Computed values

Rb2Al2SnSi [P4mm] / r²SCAN / plasma energy ħω_p: 2.45 eV / rms band velocity at the Fermi level: 6.30 ×10⁵ m/s / product of resistivity and mean free path: 55.9 ×10⁻¹⁶ Ω m² / lowest Drude plasma frequency: 0.21 eV / largest principal value of ωp: 2.99 eV / resistivity–mean free path product along the best axis: 37.4 ×10⁻¹⁶ Ω m²